BiI₃ (P3̄1m) by DFT-HSE06 -> calculated band gap 2.74 eV; vs experiment: BiI3 (R-3): band gap = 1.67 eV
Ca₈Sb₄OH₂ (I4/mmm) by MACE-MPA-0 (machine-learned potential) -> shear modulus (Hill average) 30.78 GPa, Young's modulus (Hill average) 74.94 GPa, elastic constant C11 87.42 GPa, elastic constant C12 28.32 GPa, elastic constant C13 17.71 GPa, elastic constant C33 95.44 GPa